Simulation summary

According to DFT-r2SCAN, tetragonal dimagnesium titanate has a G of 79 GPa and an E-modulus of 203 GPa.
According to DFT-r2SCAN, ScZr2Bi (space group Cmcm) has a G of 37 GPa and an E-modulus of 97 GPa.
According to r²SCAN+rVV10, AlZnSr2 (space group R3m) has a G of 12 GPa and an E-modulus of 31 GPa.
According to r²SCAN+rVV10, ZnCd2MgS4 (space group I-4) has a G of 21 GPa and an E-modulus of 57 GPa.
According to r²SCAN+rVV10, GaZnBa3 (space group Cmcm) has a G of 11 GPa and an E-modulus of 28 GPa.
According to DFT-r2SCAN, Ti2HfC (space group Cmmm) has a G of 76 GPa and an E-modulus of 194 GPa.
According to DFT-r2SCAN, Cr3Ta2Si (space group P63/mmc) has a G of 146 GPa and an E-modulus of 369 GPa.
At the DFT-r2SCAN level, Nb5Se2S2 (space group C2/m) shows a G of 64 GPa and an E-modulus of 166 GPa.
According to DFT-r2SCAN, NiRhAs (space group P4/nmm) has a G of 72 GPa and an E-modulus of 193 GPa.
At the r²SCAN+rVV10 level, 2H-SiC (space group P63mc) shows a G of 201 GPa and an E-modulus of 467 GPa. In the lab, SiC (α (mainly 6H), P63mc) shows a shear modulus of 183 GPa (ceramic, pressureless sintered with B, residual graphite, density 3.163 g/cm3, ultrasonic wave speeds). In the lab, SiC (α, P63mc) shows a Young's modulus of 410 GPa (ceramic).
At the DFT-r2SCAN level, Bi2Mg2Sr (space group P-3m1) shows a G of 26 GPa and an E-modulus of 62 GPa.
At the DFT-r2SCAN level, Y2Mn2Ni15 (space group R-3m) shows a G of 83 GPa and an E-modulus of 212 GPa.
At the DFT-r2SCAN level, In6MoO12 (space group R-3) shows a G of 68 GPa and an E-modulus of 179 GPa.
According to DFT-r2SCAN, Ti4CO5 (space group C2) has a G of 94 GPa and an E-modulus of 245 GPa.
At the DFT-r2SCAN level, InNbHf2 (space group Cmcm) shows a G of 51 GPa and an E-modulus of 133 GPa.
At the DFT-r2SCAN level, CdCuEr2 (space group Fm-3m) shows a G of 28 GPa and an E-modulus of 74 GPa.
At the DFT-r2SCAN level, tricobalt phosphide (space group I-4) shows a G of 77 GPa and an E-modulus of 206 GPa.
At the DFT-r2SCAN level, VSBr (space group I-4m2) shows a G of 24 GPa and an E-modulus of 59 GPa.
According to DFT-r2SCAN, AlZnNi3Y (space group P-62m) has a G of 66 GPa and an E-modulus of 169 GPa.
According to DFT-r2SCAN, Mn2Fe4Ga2C (space group P4/mmm) has a G of 62 GPa and an E-modulus of 159 GPa.
At the r²SCAN+D4 level, hexagonal Bi2Ge2Te5 (space group P-3m1) shows a G of 23 GPa and an E-modulus of 55 GPa.
According to DFT-r2SCAN, AlZr4N2 (space group Cmcm) has a G of 100 GPa and an E-modulus of 250 GPa.
At the r²SCAN+rVV10 level, InTm3O (space group Pm-3m) shows a G of 54 GPa and an E-modulus of 137 GPa.
At the DFT-PBEsol level, SnY3 (space group Pm-3m) shows a G of 30 GPa and an E-modulus of 76 GPa.